An ordered monolayer of the carboxylic acid C19H38O2 (R-COOH → RCOO* + H*, R = octadecyl, H* on a surface anion) on bare rutile GeO2(110) (3.74 molecules per nm², 2 per cell) was studied in optB88-vdW on rev-vdW-DF2 geometries (remark: this kind of calculation missed its lab check; sensitive to the slab's thickness; such changes were mostly too negative), where its work function change upon coating (vacuum level shift, no band bending) equals -2.47 eV.